{"compound": "SrCa2Zn", "space_group": "P4/mmm", "method": "LDA", "volume [Å³/atom]": 32.2}
{"compound": "Zr3S4Te2", "space_group": "P-3m1", "system": "-0.5% biaxial strain in the (0001) plane", "method": "LDA", "density of states within about 0.2 eV of the Fermi level [states/eV per atom]": 0.281, "energy relative to the unstrained cell [meV/atom]": 0.417, "mean in-plane stress, positive in tension [GPa]": -0.551}
{"compound": "CaRh2GaSi", "space_group": "I4mm", "system": "at 15 gigapascals", "method": "optB88-vdW", "density of states within about 0.2 eV of the Fermi level [states/eV per atom]": 0.407}
{"compound": "MoPt3", "space_group": "Pm-3m", "method": "LDA", "net magnetic moment [μB/atom]": 0.02}
{"compound": "RhNiCu", "space_group": "P4mm", "method": "vdW-DF-cx", "remark": "doubtful: it includes the strain energy of another functional's geometry", "formation energy [eV/atom]": 0.11}
{"compound": "Sc2GaAlN4", "space_group": "C2/m", "system": "at 8 gigapascals", "method": "DD-r2SCANH", "computed band gap [eV]": 2.31}
{"compound": "CoNi2Zn3", "space_group": "P4/mmm", "method": "PET-OMat-S (machine-learned potential)", "elastic constant C44 [GPa]": 110.7, "Poisson's ratio (Hill average)": 0.360}
{"compound": "HfRuCoAl", "space_group": "F-43m", "system": "on the lattice of HfRuIrAl", "method": "LDA", "density of states within about 0.2 eV of the Fermi level [states/eV per atom]": 0.131, "largest spin moment on one atom [μB]": 0.000}
{"compound": "BSi2As", "space_group": "I-42d", "system": "(001) in-plane biaxial strain of +1.5%", "method": "HSE06", "lattice constant a [Å]": 5.147, "lattice constant c [Å]": 9.924, "density [g/cm³]": 3.585, "mean distance to the nearest neighbour [Å]": 2.126, "shortest distance from As to its first shell of neighbours [Å]": 2.401, "longest distance from As to its first shell of neighbours [Å]": 2.401}
{"compound": "Sc2RhZn3", "space_group": "R-3m", "method": "PBEsol", "resistivity times mean free path, ρλ (in the basal plane) [10⁻¹⁶ Ω m²]": 10.32, "resistivity times mean free path, ρλ (along c) [10⁻¹⁶ Ω m²]": 12.12, "Poisson's ratio (Hill average)": 0.307, "longitudinal speed of sound in a polycrystal [km/s]": 5.269, "transverse speed of sound in a polycrystal [km/s]": 2.781, "elastic Debye temperature [K]": 368.2}
{"compound": "HgZnSn2As4", "space_group": "I-4", "method": "r2SCAN", "lowest optical phonon at the zone centre (negative if imaginary) [cm⁻¹]": 39.90}
{"compound": "SnPbGe3Si3", "space_group": "Pm", "method": "r2SCAN", "volume [Å³/atom]": 25.1}
{"compound": "ScAu2Sb", "space_group": "P4/mmm", "method": "PET-OMAD-S (machine-learned potential)", "bulk modulus [GPa]": 111}
{"compound": "Y2ScCu3O6", "space_group": "C2/m", "method": "r2SCAN", "lattice constant a [Å]": 5.934, "lattice constant b [Å]": 10.28, "lattice constant c [Å]": 6.005, "density [g/cm³]": 4.893, "mean distance to the nearest neighbour [Å]": 1.916, "β of the conventional cell [°]": 109.2}
{"compound": "Hf4O", "space_group": "Pm-3m", "method": "rev-vdW-DF2", "volume [Å³/atom]": 17.9}
{"compound": "Cs3AgO", "space_group": "P6_3/mmc", "method": "r2SCAN+D4", "mean electron effective mass [m_e]": 0.67}
{"compound": "TaCu", "space_group": "P4/nmm", "method": "PBEsol", "remark": "doubtful: the cell is unstable against strain in DFT", "elastic constant C11 [GPa]": 124.9, "elastic constant C12 [GPa]": 280.9, "elastic constant C13 [GPa]": 164.8, "elastic constant C33 [GPa]": 282.3, "elastic constant C44 [GPa]": 73.69}
{"compound": "MgSiO3 (magnesium metasilicate)", "space_group": "C2/m", "system": "+2.4% (001) biaxial strain, out-of-plane dimension fixed", "method": "HSE06", "computed band gap [eV]": 6.19, "measured": "unstrained MgSiO3 (enstatite, Pbca): band gap 8.8 eV (300 K, normal-incidence specular reflectance)"}
{"compound": "KTl3Br4", "space_group": "Pm-3m", "method": "r2SCAN", "hole mass (harmonic mean over directions) [m_e]": 0.422, "energy of mixing from KBr and TlBr in the Fm-3m structure [meV/atom]": -2.267}
{"compound": "CdI2-type SiS2", "space_group": "P-3m1", "system": "+1.5% biaxial strain in the (0001) plane", "method": "DSH", "computed band gap [eV]": 2.63}
{"compound": "Li2TiN2", "space_group": "P-3m1", "system": "with the lattice vectors of Li2HfN2", "method": "DD-RSH-CAM", "computed band gap [eV]": 2.17}
{"compound": "SnCdSe2", "space_group": "P6_3mc", "method": "rVV10", "lowest optical phonon at the zone centre (negative if imaginary) [cm⁻¹]": 13.95}
{"compound": "CaMgRh2N2", "space_group": "Fmmm", "method": "HSE06", "formation energy [eV/atom]": -0.39}
{"compound": "SnGe8Pb3", "space_group": "Pmm2", "method": "HSE06", "computed band gap [eV]": 0.00}